{"formula": "WMoS4", "sg": "Pmma", "case": "two-dimensional crystal, layer count 1", "xc": "PBE0@PBE", "CBM depth below vacuum [eV]": 3.4}
{"formula": "LiOH", "sg": "P4/nmm", "case": "sheet, 4 layers", "xc": "PBE+D3(BJ)", "CBM depth below vacuum [eV]": 1.0}
{"formula": "Sb2Se3 (antimony triselenide)", "sg": "Pnma", "case": "two-dimensional crystal, 4 layers thick", "xc": "r2SCAN+D3(BJ)-ATM", "CBM depth below vacuum [eV]": 4.2, "observed": "Sb2Se3 (Pnma): electron affinity 4.15 eV"}
{"formula": "SnO2", "case": "(001) film, about 8 Å thick", "xc": "SCAN", "CBM depth below vacuum [eV]": 6.5}
{"formula": "(101) KInTe2 surface", "sg": "I4/mcm", "case": "11.1 Å thick film", "xc": "HSE06", "CBM depth below vacuum [eV]": 3.3}
{"formula": "(11-20) MgZn4S5 surface", "sg": "R3m", "case": "7.8 Å thick film", "xc": "PBEsol", "CBM depth below vacuum [eV]": 3.6}
{"formula": "(11-20) Hg2STe surface", "sg": "R3m", "case": "6.6 Å thick film", "xc": "PBE", "CBM depth below vacuum [eV]": 4.4}
{"formula": "(11-20) CuPt-ordered Ga2AsSb surface", "case": "10.4 Å thick film", "xc": "PBE", "CBM depth below vacuum [eV]": 4.2}
{"formula": "Bi2InSbTe3Se3", "sg": "Cm", "case": "two-dimensional crystal, layer count 1", "xc": "HSE06@PBE", "remark": "doubtful", "CBM depth below vacuum [eV]": 4.4}
{"formula": "SiGe", "sg": "Pmma", "case": "(100) surface, 15.8 Å film, hydrogen-capped", "xc": "revPBE", "CBM depth below vacuum [eV]": 3.6}
{"formula": "GaP (gallium phosphide)", "case": "film with its surfaces parallel to the (10-10) planes, about 10 Å thick, with nitrogen in place of the outermost phosphorus", "xc": "PBEsol", "CBM depth below vacuum [eV]": 4.2}
{"formula": "(11-20) CdHgTe2 surface", "sg": "P3m1", "case": "6.9 Å thick film", "xc": "PBEsol", "CBM depth below vacuum [eV]": 3.9}
{"formula": "(11-20) In2NP surface", "sg": "P3m1", "case": "5.8 Å thick film", "xc": "PBE+D3", "CBM depth below vacuum [eV]": 4.7}
{"formula": "In2Ga2SSe3", "sg": "Cm", "case": "two-dimensional crystal, 2 layers thick", "xc": "PBE+D3(BJ)", "remark": "doubtful", "CBM depth below vacuum [eV]": 4.3}
{"formula": "Li2ScInO4", "sg": "I-4m2", "case": "(100) surface, 8.5 Å film", "xc": "PBEsol", "CBM depth below vacuum [eV]": 2.7}
{"formula": "Al2SeS", "sg": "R3m", "case": "two-dimensional crystal, layer count 1", "xc": "r2SCAN+D3(BJ)", "CBM depth below vacuum [eV]": 3.9}